Computed values

Q: What does MACE-MPA-0 (machine-learned potential) give for a 2D sheet of VCrBr5Cl (remark: doubtful: the cell and its end members may not have kept one structure)?
A: The mixing enthalpy ΔH_mix with respect to VCrCl6 and VCrBr6 in the same 2D structure is -0.401 meV per atom.